Computed values

When pyrite-type ruthenium(IV) sulfide (under 6 GPa pressure) is calculated with PBEsol, the hole eff. mass (directional harmonic avg.) is 0.875 m_0.

When In$_2$PI (space group P$\bar{6}$m2) is calculated with LDA, the hole eff. mass (directional harmonic avg.) is 5.068 m_0.

We ran PBEsol on ordered Cd$_{0.875}$Hg$_{0.125}$Se (space group Cm) and found that its hole eff. mass (directional harmonic avg.) is 0.112 m_0.

We ran PBEsol on Sc2GaAl2N5 (space group R-3m) (on the lattice of Sc2InAl2N5) and found that its hole eff. mass (directional harmonic avg.) is 0.569 m_0.

We ran LDA on MgMn3S4 (space group P-4m2) and found that its hole eff. mass (directional harmonic avg.) is 1.728 m_0 and its maximum spin magnetic moment on a single atom is 4.242 μ_B.

When a freestanding sheet of CPH$_6$F is calculated with TPSS, the hole eff. mass (directional harmonic avg.) is 3.145 m_0.

When ZnHgSSe (space group P3m1) is calculated with r²SCAN, the hole eff. mass (directional harmonic avg.) is 0.203 m_0.

When ordered KTa$_{0.5}$Nb$_{0.5}$O$_3$ (space group Fm$\bar{3}$m) is calculated with PBEsol (remark: doubtful), the hole eff. mass (directional harmonic avg.) is 1.451 m_0.

We ran PW91 on ordered Al$_{0.5}$In$_{0.5}$N (space group P$\bar{4}$m2) (in the unit cell of AlGaN$_2$) and found that its hole eff. mass (directional harmonic avg.) is 0.459 m_0.

When CsLiSnN2 (space group P-4m2) (+0.5% biaxial strain in the (001) plane) is calculated with PBEsol+D3(BJ), the hole eff. mass (directional harmonic avg.) is 1.405 m_0, the total energy per atom referenced to zero strain is 0.430 meV per atom and the ⟨σ$_∥$⟩ (tension positive) is 0.713 GPa.

We ran PBEsol on ordered CaTi$_{0.5}$Zr$_{0.5}$O$_3$ (space group P4/mmm) (under 2 GPa pressure) (remark: doubtful) and found that its hole eff. mass (directional harmonic avg.) is 1.271 m_0.

When ordered Cd$_{0.5}$Zn$_{0.5}$SiO$_3$ (space group R3) is calculated with PBE (remark: doubtful), the hole eff. mass (directional harmonic avg.) is 2.027 m_0.

When K$_6$ZnSe$_4$ (space group P6$_3$mc) (under 0.5 GPa pressure) is calculated with r²SCAN, the hole eff. mass (directional harmonic avg.) is 1.156 m_0.

We ran rev-vdW-DF2 on MgGeO$_2$ (space group P4/nmm) and found that its hole eff. mass (directional harmonic avg.) is 1.149 m_0.

When wurtzite aluminium antimonide (space group P6$_3$mc) is calculated with PBEsol, the hole eff. mass (directional harmonic avg.) is 0.211 m_0, the Voigt–Reuss–Hill shear modulus is 28.38 GPa, the Young's modulus E in the Hill approximation is 72.34 GPa, the elastic constant C$_{11}$ is 95.66 GPa and the elastic constant C$_{12}$ is 37.17 GPa. In the lab, AlSb (F-43m) shows a hole mass of 0.4 m_e (mean value), a shear modulus of 32.5 GPa (isotropic average) and a Young's modulus of 83 GPa (polycrystal, 298 K).

When Ge$_2$SnTiO$_6$ (space group Amm2) is calculated with PBE, the hole eff. mass (directional harmonic avg.) is 0.893 m_0.

We ran revTPSS on HfSnO$_4$ (space group P$\bar{4}$m2) (under 3 GPa pressure) and found that its hole eff. mass (directional harmonic avg.) is 1.507 m_0.

When Cu$_6$TaVSe$_8$ (space group P$\bar{4}$m2) is calculated with PBEsol, the hole eff. mass (directional harmonic avg.) is 0.568 m_0.

When Li$_4$Y$_3$GaSe$_8$ (space group R3m) is calculated with PBE (remark: doubtful), the hole eff. mass (directional harmonic avg.) is 1.336 m_0.

When indium orthoniobate (InNbO$_4$) (space group Cmmm) (in the unit cell of BiNbO$_4$) is calculated with PBEsol, the hole eff. mass (directional harmonic avg.) is 2.305 m_0.

When clinopyroxene MgGeO3 (space group C2/c) (at 4.5 GPa) is calculated with TPSS, the hole eff. mass (directional harmonic avg.) is 2.012 m_0.

When ZrSiC$_2$ (space group P6$_3$mc) (-2.4% isotropic strain within the (0001) plane) is calculated with PBE, the hole eff. mass (directional harmonic avg.) is 0.581 m_0.

When dicesium sodium yttrium hexachloride (Cs$_2$NaYCl$_6$) (space group Fm$\bar{3}$m) (in the unit cell of Cs$_2$NaLaCl$_6$) is calculated with PBE (remark: doubtful), the hole eff. mass (directional harmonic avg.) is 2.265 m_0.

When In2YAl3N6 (space group Cm) (-0.5% biaxial strain in the (001) plane) is calculated with PBEsol, the hole eff. mass (directional harmonic avg.) is 1.323 m_0, the total energy per atom referenced to zero strain is 0.572 meV per atom and the ⟨σ$_∥$⟩ (tension positive) is -1.303 GPa.